[r2SCAN meta-GGA] Ca2PtSi2 [No. 12]: states at the Fermi level = 0.39 per eV per atom
[r2SCAN meta-GGA] TiNbMnCo [No. 99]: reflectance (450 nm) = 60 %, reflectance (550 nm) = 56 %, reflectance (633 nm) = 56 %, reflectance (650 nm) = 56 %